Computed values

Within DFT (r2SCAN), an extra Re atom in amorphous W39Si23N38 (relaxed from the largest voids, mean over sites) (remark: a learned potential made the glass) is found to have a Bader effective charge of Re at its stable site, positive for electron loss of 0.28 e, a Bader volume of Re at its equilibrium site of 17.1 Å3, a magnetic moment of Re at rest of 0 μ_B and a first-neighbour distance of the Re atom at its local energy minimum of 2.05 angstrom.

A single additional Re atom in Ni2Si (Pnma, orthorhombic) (kick-out configuration on an Ni site) was studied in DFT (r2SCAN), where its Re Bader charge equals -0.26 e, its local magnetic moment on Re equals 0 μ_B, its relaxation volume equals 22.9 Å3, its d_min(Re-Si) equals 2.41 angstrom and its d_min(Re-Ni) equals 2.64 angstrom.

Within r²SCAN+rVV10, single Re atom on freestanding monolayer 1H-MoS2 with a top-and-bottom S pair both substituted by O (as adsorbed) is found to have a q_Bader(Re) of 0.79 e, a Hirshfeld spin population of Re, N↑ − N↓ of 0.59 μ_B, a total magnetic moment of 1 μ_B, a shortest Re–O interatomic distance of 2.14 angstrom, a shortest Re–S interatomic distance of 2.20 angstrom and a shortest Re–Mo interatomic distance of 2.22 angstrom.

Within DFT (r2SCAN), cleavage through a sheet of Re on Ir sites in the (111) plane of Ir (Fm-3m) (3.91 Re per nm² or 1 per 4 primitive cells of the plane, neutral cell, cut between atomic planes 2.22 Å apart, with Re in the crystal before cleaving) is found to have a Re Bader charge of 0.79 e, a d_min(Re-Ir) of 2.702 angstrom and an expansion perpendicular to the sheet of 0.04 angstrom.

Within DFT (r2SCAN), vacancy-mediated rhenium diffusion in TiAl3 (I4/mmm, tetragonal) (starting from Re_Al + V_Al, lowest-energy pair with Re moved to the Ti site) is found to have a Bader charge on Re at the saddle point of -2.47 e, a local magnetic moment on Re in the transition state of 0 μ_B, a relaxation volume at the saddle point of -7.9 Å3, a minimum Re-Ti distance at the transition state of 2.55 angstrom and a minimum Re-Al distance at the transition state of 2.60 angstrom.